{"formula": "FeSi2", "sg": "P4/mmm", "xc": "r2SCAN", "modulus of rigidity [GPa]": 140, "elastic modulus [GPa]": 340, "expt.": "FeSi2 (Cmce): Young's modulus = 205 GPa"}
{"formula": "Ni4GaAs", "sg": "Pmn21", "case": "no spin", "xc": "r2SCAN", "modulus of rigidity [GPa]": 43, "elastic modulus [GPa]": 118}
{"formula": "SrCa2Mn2O7", "sg": "I4/mmm", "xc": "r2SCAN", "modulus of rigidity [GPa]": 105.4, "elastic modulus [GPa]": 262}
{"formula": "CsYO2", "sg": "P63/mmc", "xc": "r2SCAN+rVV10", "modulus of rigidity [GPa]": 46, "elastic modulus [GPa]": 118}
{"formula": "LaAgAu", "sg": "C2/m", "xc": "r2SCAN", "modulus of rigidity [GPa]": 13, "elastic modulus [GPa]": 36}
{"formula": "Gd4Mg3Au9", "sg": "Pm-3m", "xc": "PBE", "modulus of rigidity [GPa]": 11, "elastic modulus [GPa]": 32}
{"formula": "Ni2PSe", "sg": "P-6m2", "xc": "PBE", "modulus of rigidity [GPa]": 37, "elastic modulus [GPa]": 103}
{"formula": "Mo2CrB2", "sg": "P4/mbm", "xc": "r2SCAN", "modulus of rigidity [GPa]": 201, "elastic modulus [GPa]": 489}
{"formula": "VNi2Be3", "sg": "P6/mmm", "xc": "r2SCAN", "modulus of rigidity [GPa]": 121, "elastic modulus [GPa]": 297}
{"formula": "BaSrRu4As4", "sg": "P4/mmm", "xc": "r2SCAN", "modulus of rigidity [GPa]": 42, "elastic modulus [GPa]": 109}
{"formula": "RbNaSi2H6", "sg": "Cm", "xc": "r2SCAN", "modulus of rigidity [GPa]": 5.2, "elastic modulus [GPa]": 13}
{"formula": "CoPtRh2O6", "sg": "R3", "xc": "r2SCAN+U", "modulus of rigidity [GPa]": 93, "elastic modulus [GPa]": 246}
{"formula": "BaSe2 (barium diselenide)", "sg": "C2/c", "xc": "r2SCAN+rVV10", "modulus of rigidity [GPa]": 13, "elastic modulus [GPa]": 35}
{"formula": "PaO2H", "sg": "Fm-3m", "xc": "r2SCAN", "modulus of rigidity [GPa]": 69, "elastic modulus [GPa]": 191}
{"formula": "WNi2Ir", "sg": "I4/mmm", "xc": "r2SCAN", "modulus of rigidity [GPa]": 118, "elastic modulus [GPa]": 313}
{"formula": "La2Al2I", "sg": "P63/mmc", "xc": "r2SCAN", "modulus of rigidity [GPa]": 35, "elastic modulus [GPa]": 85}